First-principles data

Formula & System & Method & Remark & Result \\
\hline
gas-phase reaction GeCl2(NMe3) → GeCl2 + NMe3 & - & ωB97M-V//PBE0-D3(BJ) & not checked against measurements & bond dissociation enthalpy at 298 K 110.5 kJ/mol; Gibbs energy of reaction at 298 K and 1 bar 61 kJ/mol; Gibbs energy of reaction at 500 K and 1 bar 27 kJ/mol; Gibbs energy of reaction at 700 K and 1 bar -6 kJ/mol \\
gas-phase reaction Ir(acac)(CO)2 → Ir(CO)2 + acac & acac: acetylacetonato & PBE0-D3(BJ) & not checked against measurements; spin-orbit coupling is treated only roughly & bond dissociation enthalpy at 298 K 432.6 kJ/mol; reaction entropy at 298 K and 1 bar 209 J/(mol K) \\
gas-phase reaction MoOI4 → MoOI3 + I & - & PBE0-D3(BJ) & - & bond dissociation enthalpy at 298 K 86.9 kJ/mol; reaction entropy at 298 K and 1 bar 138 J/(mol K) \\
the gas-phase reaction BiCl2(NH2) → BiCl2 + NH2 & - & CCSD(T)//PBE0-D3(BJ) & not checked against measurements & bond dissociation enthalpy at 298 K 234.3 kJ/mol \\
gas-phase reaction SiI(OMe)3 → SiI(OMe)2 + OMe & - & ωB97M-V//PBE0-D3(BJ) & not checked against measurements & bond dissociation enthalpy at 298 K 496.4 kJ/mol; Gibbs energy of reaction at 298 K and 1 bar 440 kJ/mol; Gibbs energy of reaction at 500 K and 1 bar 401 kJ/mol; Gibbs energy of reaction at 700 K and 1 bar 363 kJ/mol \\
gas-phase reaction Sn(iPr)4 → Sn(iPr)3 + iPr & - & r2SCAN-D4//PBE0-D3(BJ) & - & bond dissociation enthalpy at 298 K 219.0 kJ/mol \\
gas-phase reaction AlCl2(StBu) → AlCl2 + StBu & - & ωB97M-V//PBE0-D3(BJ) & not checked against measurements & bond dissociation enthalpy at 298 K 377.9 kJ/mol; Gibbs energy of reaction at 298 K and 1 bar 324 kJ/mol; Gibbs energy of reaction at 500 K and 1 bar 285 kJ/mol; Gibbs energy of reaction at 700 K and 1 bar 246 kJ/mol \\
gas-phase reaction ZnCl(NHiPr) → ZnCl + NHiPr & - & PBE0-D3(BJ) & not checked against measurements & bond dissociation enthalpy at 298 K 301.4 kJ/mol; reaction entropy at 298 K and 1 bar 167 J/(mol K) \\